BaSrO2 in R-3m was studied in HSEsol, where its static εr equals 28.2. Within Boltzmann equation in r2SCAN, with Li's mass set to 20, Li2CN2 in I4/mmm (temperature: 300, grain: 20, mass of: Li, mass: 20.0) is found to have a r2SCAN Boltzmann-transport lattice thermal conductivity κ_lat at 300 K, averaged over x, y and z, with the mass of one element artificially changed of 12.03 W/(m K), a r2SCAN Boltzmann-transport lattice thermal conductivity κl along the best-conducting direction at 300 K after mass substitution on one element of 12.88 W/(m K), a κ_lat along the lowest-conductivity axis (T = 300 K, BTE, r²SCAN, mass of one atomic species changed) of 10.34 W/(m K), a ratio of maximum to minimum directional lattice thermal conductivity at 300 K from the Boltzmann transport equation with r2SCAN and an altered atomic mass for one element of 1.24, an isotopically pure average lattice thermal conductivity at 300 K (r2SCAN, BTE, one element's mass changed) of 12.54 W/(m K) and an average frequency-normalised phonon broadening at 300 K from Boltzmann transport in r2SCAN with a modified mass for one element of 1.50 %. hexagonal Fe₃InGe₂ in P6/mmm, hexagonal was studied in r2SCAN meta-GGA, where its shear modulus of elasticity equals 68 GPa and its E equals 170 GPa. Within r2SCAN meta-GGA, the (102̄) monoclinic NaAu₄Ga₂ surface in P2₁/c, monoclinic is found to have a surface energy of 0.74 J m-2. Within r2SCAN meta-GGA, the (100) orthorhombic CaMgGeO₄ surface in Pnma, orthorhombic is found to have an IP of 4.06 eV. triclinic La₄Bi₂O₉ in P1, triclinic was studied in r2SCAN meta-GGA, where its lattice contribution to the thermal conductivity along a at 300 K (Boltzmann transport, r2SCAN functional) equals 1.31 W/(m K), its phonon thermal conductivity along b at 300 K from r²SCAN Boltzmann transport calculations equals 1.44 W/(m K), its c-axis lattice thermal conductivity at 300 K from the Boltzmann transport equation with r2SCAN equals 1.13 W/(m K), its phonon mean-free-path at a normalised accumulated thermal conductivity of 0.5 at 300 K (Peierls–Boltzmann equation, r²SCAN) equals 21.5 nm, its isotopically pure average lattice thermal conductivity at 300 K (r2SCAN, BTE) equals 1.29 W/(m K) and its 4ph scattering rate Γ_4ph normalised by the total rate for heat-carrying modes at 300 K (BTE with r2SCAN force constants) equals 16.4 %. Within r2SCAN meta-GGA, the (312) monoclinic La₅Au₂ surface in C2/c, monoclinic (remark: perhaps lowered by a distortion) is found to have a surface energy of 0.84 J m-2. Within r2SCAN meta-GGA, monoclinic Ag₂MgGeO₄ in Pc, monoclinic is found to have a static εr of 8.9.